Simulation summary

At the PBE0-D3(BJ)//ωB97X-D3(BJ) level, the gas-phase protolysis RuOF4 + HBr → RuOBrF3 + HF (remark: the same calculation in ωB97M-V missed its lab check on transition metals' reaction enthalpies) shows a reaction enthalpy at 298 K of -61.9 kJ/mol.
At the optB88-vdW//rev-vdW-DF2 level, atomic nitrogen adsorbed on iridium (211) with CHC preadsorbed at 3.7 per nm² (1.09 nm² of surface per periodic cell) (remark: the same calculation in rev-vdW-DF2 missed its lab check on clean surfaces; the search may have missed a lower arrangement of the layer) shows a formation energy (against NH3(g) and H2(g)) of 0.92 eV and a change in adsorption energy from the clean surface (positive if weaker) of 0.74 eV.
According to DD-r2SCAN, the (F<sub>N</sub> + Ge<sub>Ga</sub>) complex in wurtzite gallium(III) nitride (P6<sub>3</sub>mc, #186) (μ<sub>tot</sub>(q = +3) = 0 μB, μ<sub>tot</sub>(q = +2) = 1 μB) (remark: one charge is never the lowest (negative U); the pair isn't bound at some charges) has a transition level above valence band (+3/+2) of 1.65 eV and a transition level below conduction band (+3/+2) of 2.04 eV.
At the r²SCAN level, the C<sub>Al</sub> defect in wurtzite aluminum nitride (P6<sub>3</sub>mc, #186) (μ<sub>tot</sub>(q = +2) = 1 μB, μ<sub>tot</sub>(q = +1) = 0 μB) (remark: one charge would lose its carrier to a band; such values missed their lab check) shows a relaxation energy (charge +1, from the geometry of charge +2) of 1.26 eV.